{"compound": "Hf2TiO6", "space_group": "Pbcn", "method": "DFT (r2SCAN)", "B0 [GPa]": 170}
{"compound": "orthorhombic V2Mn5Co2Ga3", "space_group": "#71", "method": "DFT (r2SCAN)", "B0 [GPa]": 109}
{"compound": "cubic Ac3Au3Sb4", "space_group": "#220", "method": "DFT (r2SCAN)", "B0 [GPa]": 72}
{"compound": "tetragonal ThPt3Be", "space_group": "#99", "method": "DFT-PBEsol", "B0 [GPa]": 187}
{"compound": "rhombohedral BeGaBO4", "space_group": "#146", "method": "DFT (r2SCAN)", "B0 [GPa]": 204}
{"compound": "CuAuTe", "space_group": "Pnma", "method": "DFT (r2SCAN)", "B0 [GPa]": 54}
{"compound": "hexagonal Y3Re5In", "space_group": "#194", "method": "DFT (r2SCAN)", "B0 [GPa]": 178}
{"compound": "tetragonal Rh3Zn2Al", "space_group": "#123", "method": "DFT (r2SCAN)", "B0 [GPa]": 203}